We ran LC-ωPBE-D3(BJ)/SMD//B3LYP-D4 on the aqueous reaction of water with SiF3-N(SiH3)2 (a model cluster for silicon nitride) that breaks the Si–N bond with the help of H2PO4⁻ (extra explicit waters: 3, etchant: 1 M, mechanism: associative, path: alternative to the lowest found) (remark: this method missed its lab check; ωB97M-V's Si-N barriers are far below those from measured etch rates) and found that its overall free-energy barrier ΔG‡ (25 °C, largest climb from the reactants or any earlier minimum) is 64.5 kJ mol⁻¹.